compound, symmetry, system, method, remark, result
hexagonal SiC, "P6_3mc, no. 186", "interstitial O at the core of the basal 90° Shockley partial dislocation with C core atoms, 4H polytype, Burgers vector 1/3⟨1-100⟩, line along ⟨11-20⟩, glide plane (0001), core structure: glide set, with the single-period reconstruction, one defect per 12.3 Å of line", DFT-r2SCAN, "this method missed its lab check in Si; the core shifts or is rebuilt, so it depends on the defects' spacing", "defect–dislocation interaction energy, attraction counted as positive, Fermi energy 0.51 eV above the valence band edge 6.35 eV; defect–dislocation interaction energy, attraction counted as positive, Fermi energy 2.07 eV above the valence band edge 4.43 eV"
cubic AlSb, "F-43m, no. 216", "interstitial Cu at the core of the 30° Shockley partial dislocation with Sb core atoms, Burgers vector 1/6⟨112⟩, line along ⟨110⟩, glide plane (111), core structure: glide set, with its core atoms paired along the line, one defect per 17.5 Å of line", DFT-r2SCAN, "this method missed its lab check in Si; the clean core has a lower form, which was corrected for; includes the potential of a charged line, which depends on the cell", "defect–dislocation interaction energy, attraction counted as positive, Fermi energy 0.14 eV above the valence band edge 0.10 eV; defect–dislocation interaction energy, attraction counted as positive, Fermi energy 0.78 eV above the valence band edge 1.38 eV"